{"formula": "monoclinic Ir2AsPS2", "sg": "P2_1", "xc": "DFT-r2SCAN", "energy relative to the most stable decomposition products [meV atom⁻¹]": 17, "atomisation energy per atom [eV/atom]": 5.18}
{"formula": "cubic cesium hexachloroselenate", "sg": "Fm-3m", "xc": "DFT-PBE", "E_form [eV/atom]": -1.22}
{"formula": "LiB3O5", "sg": "Pna21", "case": "gap: HSE06, wavelength: 589, thickness: 500", "xc": "r2SCAN with independent particles and HSE06's gap", "polarization anisotropy of the absorption onset [eV]": 0.23, "optical absorption coefficient α at 589 nm [per μm]": 0.00, "maximum theoretical power conversion efficiency (PCE) of a solar absorber layer 500 nm thick [%]": 0.0, "high-frequency dielectric constant ε_∞ in the independent-particle approximation": 2.73, "Abbe coefficient": 114.4}
{"formula": "tetragonal SrPdF4", "sg": "I4/mcm", "xc": "DFT-r2SCAN", "computed minimum direct energy gap [eV]": 1.68}
{"formula": "orthorhombic YNi4PdP3", "sg": "Cmcm", "xc": "DFT-r2SCAN", "volume [Å³ per atom]": 13.7}
{"formula": "tetragonal Na6PdI8", "sg": "I4/mmm", "xc": "r2SCAN+rVV10", "total magnetic moment per atom [μB/atom]": 0.00}
{"formula": "tetragonal UFe2P2", "sg": "I4/mmm", "xc": "DFT-r2SCAN", "bulk elastic modulus [GPa]": 138}
{"formula": "LiVCl3", "sg": "P6322", "xc": "PBE+U", "total magnetic moment per atom [μB/atom]": 0.00}
{"formula": "tetragonal Sr5Pb3", "sg": "I4/mcm", "xc": "DFT-r2SCAN", "ρ_calc [g cm⁻³]": 5.62, "energy relative to the most stable decomposition products [meV atom⁻¹]": 12, "atomisation energy per atom [eV/atom]": 2.89, "total density of states (TDOS) at E_F [per eV per atom]": 0.23}
{"formula": "Sc2Hf4O11", "sg": "P1", "xc": "DFT-PBE", "total magnetic moment per atom [μB/atom]": 0.00}
{"formula": "tetragonal iron oxychloride", "sg": "P4/nmm", "xc": "r2SCAN+U+rVV10", "ρ_calc [g cm⁻³]": 3.09, "lab value": "FeOCl (Pmmn): density = 3.606 g/cm³ (single crystal, X-ray density)"}
{"formula": "FeO", "sg": "P3121", "xc": "r2SCAN+U", "E_form [eV/atom]": -1.42, "lab value": "FeO (Fm-3m): formation enthalpy = -63.7 kcal/mol, or -1.38 eV/atom (nominal FeO)"}